AlB2N3 (C2/m), at 0.5 GPa by HSE06@PBE -> computed Eg^dir 4.484 eV
VPt3Se8 (P-3m1), -1% uniaxial strain along [1-100] by optB86b-vdW -> electronic DOS in a window of about ±0.4 eV centered on the Fermi energy 0.388 states/eV per atom, spin polarisation in the vicinity of the Fermi level 41.25 %, maximum site-projected spin moment 1.598 μ_B
CuZn₂O₃ (P6₃mc) by SevenNet-0 (machine-learned potential) -> E_f -1.11 eV/atom
TiAsCl (P3m1) by optB88-vdW (remark: without LO-TO splitting) -> highest Γ-point phonon frequency 315 cm⁻¹
Nb₇Ni₆ (R3̄m), (0001)-plane biaxial strain: +1% by DFT-PBE -> lattice strain Δd/d0 of the (0001) planes -0.768 %
LaOI (P4/nmm) by DFT-PBEsol -> harmonic average of the effective mass of holes over crystal directions 0.654 mₑ
ordered Ga₀.₅Al₀.₅P (P3m1), -0.5% [0001] uniaxial strain by DFT (r2SCAN) -> lattice constant a 3.858 Å, lattice parameter c 6.317 Å, density 3.235 g/cm3, average nearest-neighbour interatomic distance 2.363 Å, shortest P–neighbor distance in the first coordination shell 2.361 Å, distance from phosphorus to the furthest atom in its first coordination sphere 2.373 Å
Cu2O (Pn-3m), +2.4% biaxial strain in the (001) plane, other dimensions held by DFT (r2SCAN) (remark: doubtful) -> E_strain 10.89 meV per atom
HfZrTi2O8 (I-4) by DFT-PBE -> lattice constant a 4.984 Å, lattice parameter c 10.53 Å, density 6.264 g/cm3, average nearest-neighbour interatomic distance 1.907 Å, shortest Hf–neighbor distance in the first coordination shell 2.139 Å, distance from hafnium to the furthest atom in its first coordination sphere 2.268 Å
ordered Ba₀.₅Ca₀.₅ZrO₃ (P4/mmm), constrained to the SrCaZr₂O₆ lattice by r2SCANh -> computed Eg^dir 4.999 eV
Mg₃Sc₂N₄ (C2/c), constrained to the Mg₃Al₂N₄ lattice by DFT-PBE -> harmonic average of the effective mass of holes over crystal directions 0.787 mₑ
ordered Sc₀.₆₂₅In₀.₃₇₅N (Pmm2), +0.8% [010] uniaxial strain by PET-OMat-S (machine-learned potential) -> E_strain 0.526 meV per atom, applied uniaxial stress (σ > 0 for tension) 1.736 GPa